Computed values

## VMoSe3S in P3m1, #156
r2SCAN+rVV10 results
net magnetization: 0.16 μB per atom

## TiWS3Se in P3m1, #156, +1.5% biaxial strain in the (0001) plane, other dimensions held
GFN1-xTB (tight binding) results
density of states within about 0.2 eV of the Fermi energy: 0.427 states/eV per atom
elastic strain energy: 4.740 meV per atom
mean in-plane stress σ_∥ (positive = tensile): 2.851 GPa